First-principles data

HSE predicts that Cu substituting for Mg in Mg2Sc3Hf [P4/mmm] (1 in 8) has a ΔE_sub of 0.17 eV.
GGA-PBEsol predicts that a selenium-on-sulfur substitution (site 2 of 2) in Ag2ZnSnS3Te [No. 1] (substituted fraction x = 1/15) has a ΔE_sub of 0.15 eV.
HSE06+D3(BJ) gives Se substituting for Te (6-fold site) in rhombohedral Bi2Te3 [R-3m] (1 in 21) a ΔE_sub of -0.27 eV.
HSE predicts that a vanadium-on-titanium substitution in TiCu2 [No. 227] (substituted fraction x = 1/8) (remark: doubtful) has a ΔE_sub of 0.07 eV.
r²SCAN predicts that an iodine-on-selenium substitution in Cs2AgNbSe4 [No. 15] (substituted fraction x = 1/16) has a ΔE_sub of 0.91 eV.
GGA-PBEsol gives a bismuth-on-palladium substitution in B2 PdIn (substituted fraction x = 1/16) a ΔE_sub of 2.91 eV.
GGA-PBEsol gives a nitrogen-on-oxygen substitution (next to 2 Al and 1 Ru) in RuAlO4 [No. 14] (substituted fraction x = 1/24) (remark: doubtful) a ΔE_sub of 3.44 eV.
GGA-PBEsol gives a phosphorus-on-selenium substitution (site 3 of 3) in Pb4SnS2Se3 [No. 160] (substituted fraction x = 1/12) (remark: doubtful) a ΔE_sub of 1.34 eV.
HSE gives a manganese-on-rhodium substitution in CaAgRhH6 [No. 216] (substituted fraction x = 1/4) a ΔE_sub of 3.12 eV.
optB88-vdW predicts that a bismuth-on-tellurium substitution (site 2 of 7) in CdHg6Te7 [No. 8] (substituted fraction x = 1/21) (remark: doubtful: it includes the strain energy of another functional's geometry) has a ΔE_sub of 1.37 eV.
HSE gives a tantalum-on-molybdenum substitution (site 3 of 3) in Mo3Rh5 [No. 38] (substituted fraction x = 1/12) a ΔE_sub of -1.17 eV.
optPBE-vdW predicts that a lanthanum-on-calcium substitution (site 2 of 3) in SrCa6Mg2 [No. 123] (substituted fraction x = 1/24) (remark: doubtful: it includes the strain energy of another functional's geometry) has a ΔE_sub of 0.33 eV.